Computed values

an unsupported orthorhombic TiO2(110) film (α-PbO2 type, Pbcn, 2 cation layers) (indexed on a 4.5 × 5.5 × 4.9 Å cell, bare) was studied in LDA on r²SCAN+rVV10 geometries (remark: not checked against measurements; these methods wrongly put other TiO2 phases below rutile), where its relative energy with respect to the bulk rutile phase (P42/mnm) equals 536.7 meV per cation and its energy of the parent bulk crystal relative to bulk rutile (P42/mnm) equals -28.2 meV per cation.